DFT results

Formula  Space group  Case  Theory  Remark  Calculated widest gap near the Fermi level [eV]  Calculated gap between filled and empty levels [eV]  measured
MoOCl4  I4  -  HSEsol  -  2.199  2.199  -
K2TlSbCl6  R3, no. 146  neutral K vacancy (site 2 of 2), simulation box of 30 atoms  HSE06  -  2.694  0.000  -
tetragonal perovskite BTO  -  S incorporated on the O sublattice (next to 1 Ti), 16.7% S doping  GW (G₀W₀@r2SCAN)  doubtful: the cell's symmetry or starting geometry may have kept it from a lower structure  1.740  1.740  BaTiO3 (P4mm): band gap 3.3 eV (n-type)
Ag4CdGe2S7  Cc, no. 9  Te incorporated on the S sublattice (site 6 of 7), 1/14 substitution  DD-r2SCANH  -  2.050  2.050  -